Simulation summary

Q: What does PBEsol on HSE06 geometries give for a Ti interstitial in diamond-cubic germanium in Fd3̄m, no. 227 (at the measured lattice, charge +2, spin 1, about C3v symmetry, nucleus: Ge with 4 Ge at 2.44 to 2.52 Å and 1 Ti at 2.92 Å, 2.92 Å from the atom with the most spin, mean of 3 alike) (remark: the isotropic part lacks core polarization)?
A: The isotropic ⁷³Ge hyperfine coupling a is -0.67 MHz and the axial ⁷³Ge hyperfine coupling b (A∥ = a + 2b) is -2.04 MHz.

Q: What does HSE give for Ga incorporated on the Ge sublattice neighboring a vacancy on the O sublattice in rutile germanium(IV) oxide (charge 0, spin 1/2, about Cs symmetry, nucleus: Ge with 5 O at 1.79 to 1.85 Å, 3.63 Å from the atom with the most spin) (remark: this charge is never the stable one; the isotropic part lacks core polarization)?
A: The isotropic ⁷³Ge hyperfine coupling a is -18.8 MHz and the axial ⁷³Ge hyperfine coupling b (A∥ = a + 2b) is -1.20 MHz.